Crystal & Space group & Case & Method & Result \\
\hline
BiRb$_2$SbO$_4$ & C2, no. 5 & -3% [100] uniaxial strain & r2SCAN+SOC & energy difference ΔE with respect to the unstrained lattice 2.067 meV per atom; longitudinal stress in uniaxial tension (+) or compression (−) -1.037 GPa \\
Ni$_5$Cr & P$\bar{6}$2m, no. 189 & - & MEAM (force field) & V/N 11.1 Å^3/atom \\
MnCoPtAl & F-43m & - & r2SCAN+rVV10 & E$_{form}$ -0.73 eV atom⁻¹ \\
Al$_2$ScN$_3$ & I$\bar{4}$m2, no. 119 & - & GGA-PBEsol & E$_{form}$ -1.49 eV atom⁻¹ \\
ZrHfS$_3$Se & Pm, no. 6 & - & DFT-LDA & calculated band gap E$_g$ 0.65 eV \\
AlRhPt$_2$ & P4/mmm, no. 123 & - & r²SCAN & lowest q = 0 optical phonon frequency ν$_{opt}$ (minus sign if imaginary) 94.34 cm^-1 \\
Co$_2$Zn$_3$Y & Cmmm, no. 65 & - & GGA-PBEsol & E$_{form}$ -0.21 eV atom⁻¹ \\
beryllium telluride (BeTe) & F$\bar{4}$3m, no. 216 & +1% (111) biaxial strain & GFN1-xTB (tight binding) & V/N 21.8 Å^3/atom \\
Al$_2$Ag$_2$Mg & C2/m, no. 12 & +3.6% biaxial strain in (001), no Poisson relaxation & TASK & calculated band gap E$_g$ 0.00 eV \\
HfRb$_2$Cl$_2$I$_4$ & C2/m, no. 12 & +1% axial strain along [100] at fixed cross-section & HSEsol & calculated smallest valence-to-conduction band gap at the same k-point 3.291 eV; energy difference ΔE with respect to the unstrained lattice 0.256 meV per atom; longitudinal stress in uniaxial tension (+) or compression (−) 0.218 GPa \\
Zn$_3$Pt$_2$Mg & P6/mmm, no. 191 & - & r²SCAN & DOS near E$_F$ (about ±0.2 eV) 0.300 states/eV per atom \\
SnAg$_2$BaS$_2$Se$_2$ & C2, no. 5 & - & HSE & calculated band gap E$_g$ 1.19 eV \\
Ge$_4$Si & I4/mmm, no. 139 & - & HSE & DOS near E$_F$ (about ±0.2 eV) 0.300 states/eV per atom \\
AgPdY$_2$ & P4/mmm, no. 123 & - & optPBE-vdW & V/N 23.0 Å^3/atom \\
K2CuF2Br2 & C2/m & - & r²SCAN & lowest q = 0 optical phonon frequency ν$_{opt}$ (minus sign if imaginary) -51.53 cm^-1 \\
PbSnGe$_7$Si & Cm, no. 8 & - & MACE-MPA-0 (machine-learned potential) & K$_0$ 57 GPa \\
Ta3Fe3Ni3AlGa2 & Imm2 & - & HSE & DOS near E$_F$ (about ±0.4 eV) 0.199 states/eV per atom; spin polarization around the Fermi energy 41.46 %; maximum spin magnetic moment on a single atom 1.756 μ_B \\
SnGe3 & Cm & - & DFT-LDA & DOS near E$_F$ (about ±0.4 eV) 0.045 states/eV per atom \\
SnNi$_2$Zr$_2$ & Cmmm, no. 65 & -0.75% (010) biaxial strain & GGA-PBEsol & DOS near E$_F$ (about ±0.2 eV) 0.614 states/eV per atom; energy difference ΔE with respect to the unstrained lattice 1.424 meV per atom; mean in-plane stress (negative in compression) -1.835 GPa \\
Y$_3$La & P$\bar{6}$m2, no. 187 & - & DFT-LDA & DOS near E$_F$ (about ±0.2 eV) 1.960 states/eV per atom; Fermi velocity averaged over the Fermi surface 2.124 10⁵ m/s \\
Sn$_3$ZnPb$_2$S$_6$ & C2/m, no. 12 & same cell size and shape as Pb$_2$CdSn$_3$S$_6$ & HSE & calculated smallest valence-to-conduction band gap at the same k-point 1.391 eV \\
YLaSe$_3$ & Fdd2, no. 43 & - & HSE & E$_{form}$ -2.18 eV atom⁻¹ \\
LiSeO$_3$F & C2/m, no. 12 & same cell size and shape as LiSO$_3$F & HSE06+D3(BJ) & lowest q = 0 optical phonon frequency ν$_{opt}$ (minus sign if imaginary) 14.15 cm^-1 \\
Cd$_2$SnSiBi$_4$ & I$\bar{4}$, no. 82 & - & GGA-PBEsol & DOS near E$_F$ (about ±0.2 eV) 0.089 states/eV per atom \\